Crystal; Symmetry; Case; Functional; Largest shift of a host atom [Å]
CaIn2Ga2; I4/mmm; neutral In-on-Ga antisite, 25-atom cell; DFT-r2SCAN; 0.146
Ti2Ni3Cu3; #155; neutral interstitial B, 32-atom simulation cell; DFT-r2SCAN; 0.381
NiAg2Cu5; Pmmm; neutral C interstitial, 32-atom cell; DFT-r2SCAN; 0.392
Ba6Os2N6O; R-3; neutral H interstitial, 30-atom cell; DFT-PBEsol; 0.036
Cu3NbS2Te2; Cmm2; neutral Cu-on-Nb antisite, 32-atom cell; DFT-r2SCAN; 0.135
NaSrTa2O6; Cmmm; neutral O interstitial, 30-atom cell; DFT-r2SCAN; 0.680
Cu3TaS3Te; #160; neutral Ta self-interstitial, 32-atom simulation cell; DFT-r2SCAN; 0.617
Ge8SSe6Te; #1; neutral interstitial Li, 32-atom simulation cell; DFT-PBEsol; 0.426